{"formula": "CrRu", "sg": "Pm-3m", "xc": "BEEF-vdW", "elastic modulus C12 [GPa]": 205.3, "elastic modulus C44 [GPa]": 127.3, "largest local magnetic moment (spin contribution) [μ_B]": 1.977, "Poisson's ratio (Voigt–Reuss–Hill average)": 0.384}
{"formula": "rhombohedral SnMo2B", "sg": "R3m, #160", "xc": "PET-OMat-S (machine-learned potential)", "Voigt–Reuss–Hill shear modulus [GPa]": 77.15, "Young's modulus (Voigt–Reuss–Hill average) [GPa]": 199.5, "elastic modulus C11 [GPa]": 252.5, "elastic modulus C12 [GPa]": 109.7, "elastic modulus C13 [GPa]": 115.9, "elastic modulus C33 [GPa]": 256.6}
{"formula": "orthorhombic C2H6Cl5SeTa", "sg": "Cmc2_1, #36", "xc": "LDA", "hole effective mass (harmonic mean over directions) [m_e]": 4.211}
{"formula": "Al3NiS6", "sg": "R-3", "xc": "r²SCAN", "density [g/cm³]": 3.209, "mean distance to the closest neighbouring atom [Å]": 2.376, "cell parameter a [Å]": 5.999, "cell length c [Å]": 16.54, "⟨dNN⟩ (Al site, 6-fold coordination) [Å]": 2.403}
{"formula": "tetragonal Hf3Sr4O10", "sg": "I4/mmm, #139", "case": "ε_biax = +1% in the (110) plane", "xc": "r²SCAN", "hole effective mass (harmonic mean over directions) [m_e]": 1.388, "strain-induced change in total energy [meV/atom]": 2.433, "mean in-plane stress σ∥ (positive = tensile) [GPa]": 2.849}
{"formula": "monoclinic Al7P6Sb", "sg": "Cm, #8", "xc": "HSE", "computed energy gap [eV]": 1.21}
{"formula": "tetragonal Pd3NbTa", "sg": "P4mm, #99", "xc": "OFR2", "DOS within ~0.2 eV of EF [states/eV per atom]": 0.662}
{"formula": "hexagonal Cu15Pd", "sg": "P-6m2, #187", "xc": "HSE", "mean atomic volume [Å³/atom]": 12.3}
{"formula": "rhombohedral ordered Hg0.4Cd0.6Te", "sg": "R3m, #160", "case": "ε_biax = +2% in the (11-20) plane", "xc": "Stillinger-Weber (force field)", "strain-induced change in total energy [meV/atom]": 5.991, "mean in-plane stress σ∥ (positive = tensile) [GPa]": 1.401}
{"formula": "CaC2-type yttrium dicarbide", "case": "+5.4% shear, axes [100] and [001]", "xc": "GGA-PBEsol", "DOS within ~0.2 eV of EF [states/eV per atom]": 0.252, "mean magnitude of the group velocity on the Fermi surface [10⁵ m/s]": 9.324, "strain-induced change in total energy [meV/atom]": 0.947, "stress in shear [GPa]": 0.368}
{"formula": "Ta3NbSi2", "sg": "Cmcm", "xc": "PET-OMAD-S (machine-learned potential)", "remark": "without LO-TO splitting", "maximum zone-center phonon frequency (no LO-TO splitting) [cm-1]": 398}
{"formula": "In5C3N", "sg": "P63mc", "case": "+1.5% biaxial strain in the (10-10) plane", "xc": "revPBE0", "computed min. direct gap [eV]": 0.265}